formula  symmetry  system  method  transition level ε(+1/−1) measured from the VBM [eV]  transition level ε(+1/−1) measured down from the CBM [eV]
BaSb₂Se₄  P2₁/c, #14  hydrogen interstitial (Hᵢ)  HSE  1.05  0.59